Simulation summary

Within CHGNet 0.3.0 (machine-learned potential), chalcopyrite AlCuTe2 (110) (film thickness 8.5 Å) is found to have a surface formation energy of 0.20 J/m^2. trigonal Ga2InSbAs2 (11-20) (P3m1) (film thickness 8.6 Å) was studied in AM05 (remark: doubtful: it includes the strain energy of another functional's geometry), where its surface formation energy equals 0.48 J/m^2. Within PBEsol, rhombohedral InGaY2N4 (11-20) (R-3m) (film thickness 8.4 Å) is found to have a surface formation energy of 1.85 J/m^2. Within PET-OMat-S (machine-learned potential), CuPt-ordered Ga2AsSb (11-20) (film thickness 6.4 Å) is found to have a surface formation energy of 0.47 J/m^2. Within PBE, tetragonal HfSiO4 (110) (I4_1/amd) (film thickness 11.6 Å) (remark: doubtful: it includes the strain energy of another functional's geometry) is found to have a surface formation energy of 1.17 J/m^2. Within PET-OMAD-S (machine-learned potential), orthorhombic WTa2Si6 (001) (C222) (film thickness 6.6 Å) is found to have a surface formation energy of 2.24 J/m^2. Within optB88-vdW, the (100) surface of HfGeO4 (Cmmm) (6.5 Å film) (remark: doubtful: it includes the strain energy of another functional's geometry) is found to have a surface formation energy of 0.90 J/m^2. rhombohedral GaInS3 (10-10) (R32) (film thickness 5.5 Å) was studied in PBE (remark: doubtful: it includes the strain energy of another functional's geometry), where its surface formation energy equals 0.05 J/m^2. tetragonal AlGa2Ta (100) (I-4m2) (film thickness 5.7 Å) was studied in PET-OMat-S (machine-learned potential), where its surface formation energy equals 1.67 J/m^2. The (010) surface of CsGeBr2Cl (Cm) (16.0 Å film) was studied in PBE+D3(BJ), where its surface formation energy equals 0.24 J/m^2. L12 Pt3Ti (111) (film thickness 13.5 Å) was studied in PET-OMat-S (machine-learned potential), where its surface formation energy equals 1.59 J/m^2. The (100) surface of YTiGe (P4/nmm) (8.0 Å film) was studied in MACE-MPA-0 (machine-learned potential), where its surface formation energy equals 1.43 J/m^2.